Simulation summary

r²SCAN on HSE06 geometries gives the Si–N complex (Si(In)–N(O)) in bixbyite indium(III) oxide (space group Ia-3, No. 206) (charge +3, spin 1/2, on the In site with 6 O at a mean 2.19 Å, about C1 symmetry, nucleus: In with 5 O at 2.12 to 2.15 Å, 3.0 Å from the atom with the most spin) a NQCC of ¹¹⁵In of 232 MHz and a local spin population from Voronoi analysis of 0.000 electrons.
PBEsol on HSE06 geometries gives an In vacancy (V(In)) in InGaZnO4 (IGZO) (space group P2/m, No. 10) (Ga and Zn ordered in rows, charge 0, spin 1/2, on the In site with 6 O at a mean 2.19 Å, about C1 symmetry, nucleus: In with 6 O at 2.08 to 2.41 Å, 2.41 Å from the atom with the most spin) (remark: the state is in doubt) a NQCC of ¹¹⁵In of 210 MHz and a local spin population from Voronoi analysis of -0.001 electrons.